{"compound": "alpha-quartz SiO₂", "space_group": "P3₂21", "system": "substitutional As on the Si site neighboring a Si vacancy defect, charge 0, spin 1/2, about C1 symmetry, nucleus: O with 1 O at 1.33 Å and 1 Si at 1.69 Å, part of the defect, 1.33 Å from the atom with the most spin", "method": "hybrid DFT (HSE06)", "PAW-sphere p spin population of the atom [electrons]": 0.207}
{"compound": "GaInZnO₄", "space_group": "R3m", "system": "substitutional P on the O site, ordered model, (3 Ga + 1 Zn)-coordinated O site, charge +1, P relaxed off the site, no free-carrier scattering, averaged over directions", "method": "HSE06 (partly with r2SCAN force constants) + T-matrix and Boltzmann transport", "remark": "the same calculation in r2SCAN missed its lab check on dopants that give free carriers; the defect's scattering is probably a little low; the real, disordered material conducts heat much less well", "lattice thermal conductivity at room temperature for a defect concentration of 1 × 10¹⁷ cm⁻³ [W/m-K]": 25.4, "lattice thermal conductivity at room temperature for a defect concentration of 1 × 10¹⁸ cm⁻³ [W/m-K]": 25.3, "phononic thermal conductivity at room temperature with 1 × 10¹⁹ defects per cubic centimetre [W/m-K]": 24.1, "phononic thermal conductivity at room temperature with 1 × 10²⁰ defects per cubic centimeter [W/m-K]": 18.5, "κ_lat(300 K) at a defect concentration of 1×10²¹ cm⁻³ [W/m-K]": 9.83}
{"compound": "thermal ALD of Ru on Ru(10-15) from Ru(acac)3, then Si2H6", "system": "doses: 10 Pa for 2 s then 100 Pa for 10 s, with 5 s purges, acac: acetylacetonate", "method": "a mean-field microkinetic model on rev-vdW-DF2 (worse than guessing on published processes)", "remark": "this model missed its lab check; every site acts as a step edge in the model; the precursor already loosens a ligand as it lands; the model has no sink for the precursor's carbon, so any that stays limits growth; saturation is unsure, as dense layers rebuild the surface; no growth of Ru, with solid Ru2Si3 favoured; that may be false, as this functional puts deposition too far uphill", "net Ru growth per cycle at 100 °C [atoms/nm²]": 0.00, "net Ru growth per cycle at 200 °C [atoms/nm²]": 0.00, "net Ru growth per cycle at 300 °C [atoms/nm²]": 0.00, "net Ru growth per cycle at 400 °C [atoms/nm²]": 0.00}
{"compound": "unsupported 8-cation-layer (110) slab cleaved from ferroelectric o-HfO₂ (Pca21)", "system": "polar axis c, with 1 × (O replaced by NH) on each face per 36 Å² cell", "method": "one-shot HSE06 on r2SCAN+rVV10 orbitals and geometries", "remark": "not checked against measurements; sensitive to the arrangement of H", "IP − IP_bare (each from the bulk valence band edge and averaged over both faces) [eV]": -0.09}